[MACE-MPA-0 (machine-learned potential)] Ti₄GeSi (P4/mcc, No. 124), (101) slab, thickness t = 9.6 Å: surface energy γ = 1.82 J/m^2
[LDA] Cu₅Co₂ (R3̄m, No. 166), (112̄0) slab, thickness t = 6.2 Å (remark: doubtful: it includes the strain energy of another functional's geometry): surface energy γ = 2.81 J/m^2
[r²SCAN] MoNb₇ (I4/mmm, No. 139), (100) slab, thickness t = 6.9 Å: surface energy γ = 2.37 J/m^2
[HSE06] IrTiSc (Pnma, No. 62), (010) slab, thickness t = 8.6 Å (remark: doubtful: it includes the strain energy of another functional's geometry): surface energy γ = 1.94 J/m^2